formula & case & method & remark & lower limit of log10 of the uptake rate on bare Si over that on dried SiO2 (400 °C) & lower limit of log10 of the uptake rate on bare Si over that on dried SiO2 (500 °C) & lower limit of log10 of the uptake rate on bare Si over that on dried SiO2 (600 °C) & upper limit of log10 of the uptake rate on bare Si over that on dried SiO2 (400 °C) & upper limit of log10 of the uptake rate on bare Si over that on dried SiO2 (500 °C) & upper limit of log10 of the uptake rate on bare Si over that on dried SiO2 (600 °C) \\
\hline
bare Si(100), with buckled dimers (p(2×2)) versus dried amorphous SiO2, with strained, exposed Si and 1.4 free OH per nm² & initial uptake of SiH4 with no inhibitor, at 10 Pa precursor & transition-state theory on optB88-vdW//r2SCAN+rVV10 (no better than guessing on published processes) & r2SCAN+rVV10 missed its lab check on sticking probabilities; first steps on ideal surfaces, not a film's selectivity; one patch of a glass that a learned potential made; the limits are for a further step that takes 1 s or no time; the slab has a lower form; this approach missed its lab check on selectivity & 1.3 & 1.1 & 0.0 & 2.9 & 4.1 & 5.3 \\